Calculated properties

The removal of one surface atom as SiCl2(g) on Si(111)-Cl surface with 5.2 nm⁻² of additional adsorbed Cl on top of one Cl per top Si atom (1.15 nm² supercell) was studied in RPBE//r²SCAN+rVV10 (remark: not checked against measurements; a rebuilt layer, which a real surface needn't reach; an upper bound), where its removal energy (at the easiest site found, with any ligands taken from the surface) equals 1.55 eV.
Within rev-vdW-DF2//r²SCAN+rVV10, the removal of one surface atom as ZnF2(g) on wurtzite ZnO(0001) slab prefluorinated with 5.6 bridge-site F/nm² and then modified by substituting 2 F for each of 2.8 O/nm² (1.08 nm² supercell) (remark: not checked against measurements; a rebuilt layer, which a real surface needn't reach; an upper bound; the polar slab has an unscreened field) is found to have a removal energy (at the easiest site found, with any ligands taken from the surface) of 3.28 eV.
Within rev-vdW-DF2//r²SCAN+rVV10, the removal of one surface atom as WO2(g) on W(110) + 14.2 O/nm² (adsorbed on the bare surface) (0.85 nm² supercell) (remark: not checked against measurements; an upper bound) is found to have a removal energy (at the easiest site found, with any ligands taken from the surface) of 9.06 eV.
Within r²SCAN+rVV10, the removal of one surface atom as MgF2(g) on initially bare MgO(100), after adsorbing 2.8 HF per nm² (1.41 nm² cell) (remark: not checked against measurements; a rebuilt layer, which a real surface needn't reach; an upper bound) is found to have a removal energy (at the easiest site found, with any ligands taken from the surface) of 4.41 eV.
Within RPBE//r²SCAN+rVV10, the removal of one surface atom as NH3(g) on initially bare TiN(100), after adsorbing 16.8 H per nm² (0.71 nm² cell) (remark: not checked against measurements; a rebuilt layer, which a real surface needn't reach; an upper bound) is found to have a removal energy (at the easiest site found, with any ligands taken from the surface) of 0.85 eV.
Within r²SCAN+rVV10, the removal of one surface atom as H2O(g) on rearranged form of amorphous InGaZnO4 with OH, after adsorbing 5.2 HF per nm² (1.16 nm² cell) (remark: not checked against measurements; a rebuilt layer, which a real surface needn't reach; an upper bound; one patch of a glass that a learned potential made) is found to have a removal energy (at the easiest site found, with any ligands taken from the surface) of 1.15 eV.
The removal of one surface atom as YF3(g) on otherwise bare Y₂O₃(111) slab in the bixbyite structure carrying 4.6 adsorbed HF per nm² (1.94 nm² supercell) was studied in HSE06//r²SCAN+rVV10 (remark: not checked against measurements; a rebuilt layer, which a real surface needn't reach; an upper bound), where its removal energy (at the easiest site found, with any ligands taken from the surface) equals 5.99 eV.
The removal of one surface atom as CH4(g) on 4H-SiC(0001), with one H on each top Si atom, after adsorbing 6.1 H per nm² (0.98 nm² cell) was studied in RPBE//r²SCAN+rVV10 (remark: not checked against measurements; a rebuilt layer, which a real surface needn't reach; an upper bound; on the hexagonally stacked one of this polytype's two terraces), where its removal energy (at the easiest site found, with any ligands taken from the surface) equals 2.33 eV.
The removal of one surface atom as Ni(g) on pristine NiAl(110) surface (0.92 nm² supercell) was studied in r²SCAN+rVV10 (remark: not checked against measurements; an upper bound), where its removal energy (at the easiest site found, with any ligands taken from the surface) equals 5.87 eV.
The removal of one surface atom as LaCl3(g) on rearranged form of hydroxylated hexagonal La2O3(0001), with OH, after adsorbing 6.7 HCl per nm² (1.20 nm² cell) was studied in rev-vdW-DF2//r²SCAN+rVV10 (remark: not checked against measurements; a rebuilt layer, which a real surface needn't reach; an upper bound), where its removal energy (at the easiest site found, with any ligands taken from the surface) equals 4.86 eV.
Within RPBE//r²SCAN+rVV10, the removal of one surface atom as Cu(g) on Cu(110) + 11.2 H/nm² (adsorbed on the bare surface) (0.72 nm² supercell) (remark: not checked against measurements; an upper bound) is found to have a removal energy (at the easiest site found, with any ligands taken from the surface) of 3.43 eV.
The removal of one surface atom as H2O(g) on HCl-modified hydroxylated α-cristobalite SiO₂(101), starting from 4.9 single silanols per nm² and adsorbing 1.2 HCl per nm² (1.63 nm² supercell) was studied in HSE06//r²SCAN+rVV10 (remark: not checked against measurements; an upper bound), where its removal energy (at the easiest site found, with any ligands taken from the surface) equals 0.72 eV.
Within RPBE//r²SCAN+rVV10, the removal of one surface atom as RuO4(g) on initially unpassivated RuAl(110) with oxygen adsorbed to an areal density of 12.0 atoms/nm² (1.00 nm² supercell) (remark: not checked against measurements; a rebuilt layer, which a real surface needn't reach; an upper bound; r2SCAN+rVV10's magnetism here may be an artefact; this coverage is unstable against its neighbours, or a lower structure was missed) is found to have a removal energy (at the easiest site found, with any ligands taken from the surface) of 9.67 eV.
The removal of one surface atom as AlF3(g) on fluorinated α-Al2O3(0001), with 15.3 bridging F per nm², after replacing 0.7 O per nm² by 2 F each (1.37 nm² cell) was studied in r²SCAN+rVV10 (remark: not checked against measurements; a rebuilt layer, which a real surface needn't reach; an upper bound), where its removal energy (at the easiest site found, with any ligands taken from the surface) equals 3.88 eV.
Within RPBE//r²SCAN+rVV10, the removal of one surface atom as Ni(g) on Ni(110) + 17.7 H/nm² (adsorbed on the bare surface) (0.68 nm² supercell) (remark: not checked against measurements; an upper bound; its electronic state is in doubt) is found to have a removal energy (at the easiest site found, with any ligands taken from the surface) of 4.36 eV.
The removal of one surface atom as TiCl4(g) on bare anatase TiO₂(101) after chlorine-for-oxygen substitution (5.2 O nm⁻² replaced, Cl:O exchange ratio 2:1) (1.16 nm² supercell) was studied in HSE06//r²SCAN+rVV10 (remark: not checked against measurements; an upper bound), where its removal energy (at the easiest site found, with any ligands taken from the surface) equals 0.44 eV.
Within RPBE//r²SCAN+rVV10, the removal of one surface atom as NH3(g) on initially bare AlN(10-10), after adsorbing 3.2 HCl per nm² (0.93 nm² cell) (remark: not checked against measurements; an upper bound) is found to have a removal energy (at the easiest site found, with any ligands taken from the surface) of 4.83 eV.
Within RPBE//r²SCAN+rVV10, the removal of one surface atom as H2O(g) on initially bare monoclinic ZrO2(-111), after adsorbing 1.5 HCl per nm² (1.33 nm² cell) (remark: not checked against measurements; an upper bound) is found to have a removal energy (at the easiest site found, with any ligands taken from the surface) of 1.53 eV.
Within r²SCAN+rVV10, the removal of one surface atom as Ti(g) on rearranged form of bare C54-TiSi2(001), after adsorbing 15.3 H per nm² (1.57 nm² supercell) (remark: not checked against measurements; a rebuilt layer, which a real surface needn't reach; an upper bound) is found to have a removal energy (at the easiest site found, with any ligands taken from the surface) of 6.86 eV.
The removal of one surface atom as GaBr3(g) on rearranged clean β-Ga₂O₃(010) + 7.3 adsorbed HBr per nm² (1.37 nm² supercell) was studied in rev-vdW-DF2//r²SCAN+rVV10 (remark: not checked against measurements; a rebuilt layer, which a real surface needn't reach; an upper bound), where its removal energy (at the easiest site found, with any ligands taken from the surface) equals 1.08 eV.
The removal of one surface atom as AgBr(g) on Ag(100) + 9.0 Br/nm² (adsorbed on the bare surface) (1.33 nm² supercell) was studied in r²SCAN+rVV10 (remark: not checked against measurements; a rebuilt layer, which a real surface needn't reach; an upper bound), where its removal energy (at the easiest site found, with any ligands taken from the surface) equals 2.40 eV.
The removal of one surface atom as TaCl(g) on initially bare cubic TaN(100), after adsorbing 10.4 Cl per nm² (0.77 nm² cell) was studied in rev-vdW-DF2//r²SCAN+rVV10 (remark: not checked against measurements; a rebuilt layer, which a real surface needn't reach; an upper bound; r2SCAN+rVV10's magnetism here may be an artefact; the slab may be too thin; the starting surface has a lower form), where its removal energy (at the easiest site found, with any ligands taken from the surface) equals 7.59 eV.
Within r²SCAN+rVV10, the removal of one surface atom as Al(g) on initially bare Al(100), after adsorbing 18.9 O per nm² (1.27 nm² cell) (remark: not checked against measurements; a rebuilt layer, which a real surface needn't reach; an upper bound) is found to have a removal energy (at the easiest site found, with any ligands taken from the surface) of 4.46 eV.
The removal of one surface atom as RuH(g) on Ru(0001) + 23.8 H/nm² (adsorbed on the bare surface) (0.76 nm² supercell) was studied in r²SCAN+rVV10 (remark: not checked against measurements; an upper bound), where its removal energy (at the easiest site found, with any ligands taken from the surface) equals 6.53 eV.
The removal of one surface atom as Pt(g) on Pt(110) + 1.1 Cl/nm² (adsorbed on the bare surface) (0.87 nm² supercell) was studied in r²SCAN+rVV10 (remark: not checked against measurements; an upper bound; its electronic state is in doubt; r2SCAN+rVV10's magnetism here may be an artefact), where its removal energy (at the easiest site found, with any ligands taken from the surface) equals 6.06 eV.
The removal of one surface atom as GeH2(g) on Si₀.₅Ge₀.₅(100)-(2×1) with one H per dimer atom, after adsorption of 3.3 HCl per nm² (1.23 nm² supercell) was studied in HSE06//r²SCAN+rVV10 (remark: not checked against measurements; a rebuilt layer, which a real surface needn't reach; an upper bound; one random arrangement of the alloy), where its removal energy (at the easiest site found, with any ligands taken from the surface) equals 2.51 eV.
Within r²SCAN+rVV10, the removal of one surface atom as SiCl4(g) on Cl/β-Si₃N₄(101̄0) (6.0 adatoms per nm² on the initially bare surface) (1.32 nm² supercell) (remark: not checked against measurements; a rebuilt layer, which a real surface needn't reach; an upper bound) is found to have a removal energy (at the easiest site found, with any ligands taken from the surface) of 6.06 eV.
The removal of one surface atom as GaCl3(g) on initially bare GaAs(110), after adsorbing 5.9 Cl per nm² (1.35 nm² cell) was studied in r²SCAN+rVV10 (remark: not checked against measurements; a rebuilt layer, which a real surface needn't reach; an upper bound), where its removal energy (at the easiest site found, with any ligands taken from the surface) equals 3.83 eV.
The removal of one surface atom as GaF3(g) on initially bare GaN(10-10), after adsorbing 4.1 HF per nm² (0.99 nm² cell) was studied in r²SCAN+rVV10 (remark: not checked against measurements; an upper bound), where its removal energy (at the easiest site found, with any ligands taken from the surface) equals 7.03 eV.
The removal of one surface atom as MoOCl4(g) on Mo(110)-(2×1)-O (0.5 ML, threefold hollow sites) after adsorption of 14.3 Cl atoms/nm² (1.12 nm² supercell) was studied in rev-vdW-DF2//r²SCAN+rVV10 (remark: not checked against measurements; a rebuilt layer, which a real surface needn't reach; an upper bound), where its removal energy (at the easiest site found, with any ligands taken from the surface) equals 2.04 eV.
The removal of one surface atom as InF3(g) on fluorinated bixbyite In₂O₃(111), with 3.4 bridging F per nm², after replacing 1.1 O per nm² by 2 F each (1.78 nm² supercell) was studied in RPBE//r²SCAN+rVV10 (remark: not checked against measurements; an upper bound), where its removal energy (at the easiest site found, with any ligands taken from the surface) equals 3.34 eV.
Within RPBE//r²SCAN+rVV10, the removal of one surface atom as HfBr4(g) on initially clean monoclinic HfO₂(1̄11) with 1.5 O per nm² each replaced by 2 Br (1.31 nm² supercell) (remark: not checked against measurements; an upper bound) is found to have a removal energy (at the easiest site found, with any ligands taken from the surface) of 4.66 eV.